Al5P3As2 in No. 160; DFT (PBE) (remark: without LO-TO splitting); top optical phonon 446 cm-1